Computed values

| Compound | Case | Method | Remark | ε_vert(+2→+1) − E_VBM(InP) [eV] | Ionic relaxation energy in charge state +1 after a vertical transition from charge state +2 [eV] | Mass-weighted displacement ΔQ between charge states +2 and +1 [amu^½ Å] |
|---|---|---|---|---|---|---|
| P vacancy near the Al₂O₃/In-terminated InP(001) interface | 7.9 Å into the InP from interface 2, the lower cation-terminated (001) face of InP against Al2O3, at a site bonded to 4 In | HSE06 | one site in one model; a metastable level; this method missed its lab check; includes rebonding | 0.80 | 0.64 | 15.2 |